β1-Cu3Al (space group Fm-3m), Mo substituting for Al, 1 in 8 by DFT-PBEsol → DOS within ~0.4 eV of EF 0.410 states/eV per atom, spin polarisation near the Fermi level -2.59 %, total magnetization of the cell 1.647 Bohr magnetons, largest on-site spin moment 0.798 Bohr magnetons
Cd₂HgS₃ (space group P1), Cu substituting for Cd (Cu_Cd) (site 2 of 3), substituted fraction x = 1/12 by DFT-r2SCAN (remark: doubtful: the moment doesn't fit the electron count, so bands are partly filled on this k-mesh) → total magnetization of the cell 0.833 Bohr magnetons, largest on-site spin moment 0.292 Bohr magnetons
Hf₂ZrVN₄ (space group R3m), Ta substituting for Hf (Ta_Hf) (site 2 of 2), substituted fraction x = 1/8 by DFT-PBEsol (remark: doubtful: the cells may differ in a second way, such as a distortion that only some of them made, so their differences needn't come from the stated change) → a 3.138 Å, cell parameter along the c axis 30.28 Å, average bond length at the dopant site (6 nearest neighbors) 2.230 Å, volume change per atom -0.179 %
UTcC₂ (space group Pnma), (001) facet, slab thickness = 5.5 Å by HSEsol → electron work function 5.0 eV
Ag₂Cu₃NiSn₂ (space group Pm), neutral Ag antisite on the Cu site (Ag_Cu) (site 3 of 3), 32-atom cell, chemical potentials of the pure elements by SOGGA (remark: doubtful: it includes the strain energy of another functional's geometry) → formation enthalpy -0.1 eV
Sr3ScTa2O9 (space group P-3m1), neutral Sc-on-Sr antisite (site 2 of 2), 30-atom cell by DFT (LDA) → DOS within ~0.4 eV of EF 0.186 states/eV per atom
niobium ditelluride (NbTe₂) (space group P6̄m2), sheet, thickness of 2 layers by HSE06+D3(BJ) → DOS within ~0.2 eV of EF 0.793 states/eV per atom
ScPt₂Zn (space group P4/mmm), (110) facet, slab thickness = 4.7 Å by DFT-r2SCAN (remark: doubtful) → electron work function 4.1 eV
Ru₃CoRh₂Al₆ (space group Cmmm), neutral Ru-site vacancy (V_Ru) (site 2 of 2), 36 atoms/cell by DFT-PBEsol → DOS within ~0.4 eV of EF 0.493 states/eV per atom
NaMnSi₂O₆ pyroxene by DFT-HSE06 → net spin moment 0.4 μB per atom
AgAsS (space group Pnma) by DFT-r2SCAN → ΔHf -0.1 eV per atom
Ca₂Pt₄CuGe₃ (space group P4̄m2), neutral Pt-site vacancy (V_Pt) (site 3 of 3), 30 atoms/cell by BEEF-vdW → DOS within ~0.4 eV of EF 0.486 states/eV per atom
V₅W₄Cr (space group P4/mmm), (110) facet, slab thickness = 4.3 Å by DFT-r2SCAN → specific surface energy 3.2 J m-2
Sr2Zn2BiAsF2 (space group Imma) by DFT-PBEsol (remark: doubtful: the gap is so narrow that the bands may be inverted) → me* 0.19 m0
InGa₄Sb₅ (space group I4̄), (100) facet, slab thickness = 19.6 Å by MACE-MPA-0 (machine-learned potential) → specific surface energy 0.6 J m-2
Cs₂LiMnH₆ (space group P3̄m1), O substituting for H (O_H), 5.56% O doping by DFT-PBEsol → computed HOMO-LUMO energy gap ΔEHL 0.015 eV
polonium (Po) (space group Pm3̄m), (311) facet, slab thickness = 6.0 Å by DFT-r2SCAN → specific surface energy 0.2 J m-2
α-tin monoxide (space group P4/nmm), Ag substituting for Sn (Ag_Sn), substituted fraction x = 1/16 by OFR2 (remark: doubtful: it includes the strain energy of another functional's geometry) → substitution energy 1.9 eV
Hf2TiCrN4 (space group I-4m2), Fe substituting for Cr, 1 in 4 by DFT-r2SCAN (remark: doubtful) → DOS within ~0.4 eV of EF 0.359 states/eV per atom, total magnetization of the cell 12.71 Bohr magnetons, largest on-site spin moment 3.221 Bohr magnetons
Ba4Zn3Ge (space group Pmm2) by HSEsol → DOS within ~0.4 eV of EF 0.765 states/eV per atom
vanadium(III) sulfide (V₂S₃) (space group R3̄c) by DFT-PBEsol → V/N 15 A^3/atom
Pt₅GaP (space group P4/mmm), neutral Ga-site vacancy (V_Ga), 28-atom cell, chemical potentials of the pure elements by DFT-HSE06 (remark: doubtful: it includes the strain energy of another functional's geometry) → formation enthalpy 3.1 eV
BaSr3Cu2Si4O14 (space group Cm) by DFT-HSE06 → computed electronic band gap 3.7 eV
AlB₂PAs₂ (space group Imm2), neutral P antisite on the As site (P_As), 30 atoms/cell by DFT-HSE06 → computed widest DOS gap near the Fermi level EF 1.369 eV, computed HOMO-LUMO energy gap ΔEHL 1.369 eV